Simulation summary

Cd2MnS3 (P63mc), +2% biaxial strain in the (11-20) plane by r2SCAN+rVV10 (remark: not the ground state) -> calculated energy gap 0.92 eV
PbNb2O6 (C2/m) by vdW-DF2 -> calculated energy gap 2.73 eV
B5N2P2As (#119), -3% axial strain in the [001] direction by optB88-vdW -> calculated energy gap 0.30 eV
Mg2Sc2Cu (#139), -1% axial strain in the [100] direction by OFR2 -> calculated energy gap 0.00 eV
CaMg2CdO4 (#65), (001) in-plane biaxial strain of +3% by hybrid DFT (HSE06) -> calculated energy gap 3.47 eV
ScAlN2 (#164) by hybrid DFT (HSE06) -> calculated energy gap 1.31 eV
In4NP3 (#160) by DFT (PBEsol) -> calculated energy gap 0.00 eV
NaCaLuH6 (P-6), -0.5% biaxial strain in the (0001) plane by hybrid DFT (HSE06) -> calculated energy gap 4.22 eV
Ca2LaYZn2 (#6) by HISS+SOC -> calculated energy gap 0.00 eV
YAgAl (#189), keeping the YCuAl lattice by OFR2 -> calculated energy gap 0.00 eV
HfS2 (#87) by optB88-vdW -> calculated energy gap 1.30 eV; vs experiment: HfS2 (phase not stated): band gap = 2.0 eV (bulk)
CaMg2Bi2 (#164) by SCAN0 -> calculated energy gap 1.73 eV
Pd4CuGaAs (P4/mmm) by DFT (r2SCAN) -> calculated energy gap 0.00 eV
BeMgSnSiP4 (#82) by HISS -> calculated energy gap 2.13 eV
TiRh2Al3 (#123), (001) in-plane biaxial strain of +0.75% by hybrid DFT (HSE06) -> calculated energy gap 0.00 eV
GaAlAsSb (#25), at 3 gigapascals by DFT (r2SCAN) -> calculated energy gap 0.53 eV
SrHN (#107) by hybrid DFT (HSE06) -> calculated energy gap 2.99 eV
tetragonal SiS2 (I-42d) by SOGGA11 -> calculated energy gap 3.45 eV
TaCo (#221), keeping the VCo lattice by HSEsol -> calculated energy gap 0.00 eV
TiNb2RuN2 (#44) by DFT (r2SCAN) -> calculated energy gap 0.00 eV
Mg3Zn3Te5Se (#8) by SCAN0 -> calculated energy gap 2.83 eV
ZrTi2N3 (#155) by optB88-vdW -> calculated energy gap 0.00 eV
Rb2AcYTe2S2 (#10) by hybrid DFT (HSE06) -> calculated energy gap 2.65 eV
Ba4Ga4Al3Si (#121) by MS0 -> calculated energy gap 0.00 eV